{"formula": "alpha-gallium nitride", "case": "Fe-on-Ga substitution (FeGa), charge 0, spin 5/2, about C3v symmetry, nucleus: Ga with 4 N at 1.95 Å, 3.18 Å from the atom with the most spin, mean of 3 alike", "xc": "PBEsol on HSE06 geometries", "remark": "the isotropic part lacks core polarization", "⁶⁹Ga isotropic hyperfine coupling [MHz]": 7.42, "anisotropic part (A∥ − a_iso)/2 of the ⁶⁹Ga hyperfine interaction [MHz]": 1.29}